DFT results

Calculations on SrZnO₂ (112̄0) (R3̄m) (5.7 Å slab) with DFT-HSE06 yield a VBM depth below vacuum of 5.24 eV. Calculations on a Si-for-O substitution in tausonite (SrTiO₃) (1 out of 24) with BEEF-vdW (remark: doubtful: the moment doesn't fit the electron count, so bands are partly filled on this k-mesh) yield a net spin magnetization integrated over the cell of 2.233 μ_B and a maximum local spin moment of 0.485 μ_B. Calculations on TaVW₄ (110) (P4/mmm) (4.4 Å slab) with DFT-PBEsol yield a surface energy γ of 3.35 J/m^2. Calculations on Hf₂Au₃Cu (110) (P4mm) (9.8 Å slab) with DFT-r2SCAN yield a ⟨d_NN⟩ of 2.773 Å, a slab thickness between the outermost nuclei of 7.563 Å and a min. internuclear distance of 2.684 Å.